Calculated properties

formula  space group  system  functional  volume [Å^3/atom]
BiCoLa4Sb  No. 38  +1.5% [100] uniaxial strain  HSE06  30
MoIrAu  P21/m  -  vdW-DF-C09  15